Calculated properties

[RPBE on rescaled r2SCAN geometries] intermetallic IrAl (Pm-3m, no. 221), nitrogen trapped by the iridium vacancy, N coordinated by 4 Al and 1 Ir, vacancy formation energy included, N from NH3 releasing H2, removed Ir referenced to elemental Ir (remark: not checked against measurements; the real crystal is probably full of vacancies, unlike this ideal one): solution energy E_sol excluding zero-point energy = 2.58 eV, impurity solution energy after r2SCAN zero-point correction = 2.18 eV